With r2SCAN+rVV10 shifted to the HSE06 gap, we obtain for K3PmDy2S6 (C2/m) a static index of refraction (electronic only) of 2.16, a high-frequency relative permittivity of 4.68, an index of refraction n for 589 nm light of 2.27, a Δn (long-wavelength limit) of 0.109, an optical birefringence at 589 nm of 0.138 and an Abbe no. of 15.
Calculations on SrNbGe3 (P6_3/mmc, No. 194) with DFT (r2SCAN) yield a closest Ge–Ge contact distance of 2.57 Å, a first-neighbor distance r(Nb–Ge) of 2.67 Å and a first-neighbor distance r(Sr–Ge) of 3.22 Å.
Calculations on Zr3InS (C2/m, No. 12) with DFT (r2SCAN) yield an average Bader volume of Zr of 19.1 Å³, an average Bader volume of In of 27.3 Å³ and an average Bader volume of S of 20.8 Å³.
Calculations on Sr2AgGa4Al3 (P-4m2, No. 115) with DFT (r2SCAN) yield an average volume per atom of 21.4 Å3/atom.
With r2SCAN+rVV10, we obtain for Rb2WSe4 (Pnma) an electron effective mass m* of 1.00 m_0.
Calculations on NpPd5Al2 (I4/mmm, No. 139) with DFT (r2SCAN) yield a formation energy of -0.86 eV atom⁻¹.
With hybrid DFT (HSE06), we obtain for MnGeTeO6 (P-31c, No. 163) a calculated VBM–CBM gap of 3.35 eV.
Calculations on MnNi12Cu3 (P4/mmm) with DFT (r2SCAN) yield a mean net atomic charge of Mn from Bader analysis of 0.70 e, a mean net atomic charge of Ni from Bader analysis of -0.07 e and a mean net atomic charge of Cu from Bader analysis of 0.04 e.
Calculations on Sr4Cu3Ag (Pmm2, No. 25) with DFT (r2SCAN) yield a closest Cu–Cu contact distance of 2.51 Å, a first-neighbor distance r(Cu–Ag) of 2.66 Å, a first-neighbor distance r(Sr–Cu) of 3.11 Å and a first-neighbor distance r(Sr–Ag) of 3.26 Å.
Calculations on Ba6PtS5 (C2/m, No. 12) with r2SCAN+rVV10 yield a K/μ of 1.79, a longitudinal elastic wave velocity (v_l) of 3.99 km s⁻¹, a sound velocity v_T (shear mode) of 2.26 km s⁻¹, an average speed of sound of 2.51 km s⁻¹, a θ_D of 234 K and a minimum lattice contribution to the thermal conductivity of 0.47 W m-1 K-1.
With DFT (r2SCAN), we obtain for MgNi2As (Cmcm, No. 63) an intraband plasma frequency of 4.30 eV, a root mean square (RMS) electron velocity on the Fermi surface of 4.63 ×10⁵ m/s, a ρλ of 13.2 ×10⁻¹⁶ Ω m², a plasma frequency along the direction where it is lowest of 3.56 eV, a plasma frequency along the direction where it is highest of 5.22 eV and a ρλ product along the best axis of 9.42 ×10⁻¹⁶ Ω m².
Calculations on Ta2MnB2 (Immm, No. 71) with DFT (r2SCAN) yield a mean net atomic charge of Ta from Bader analysis of 1.21 e, a mean net atomic charge of Mn from Bader analysis of 0.03 e and a mean net atomic charge of B from Bader analysis of -1.22 e.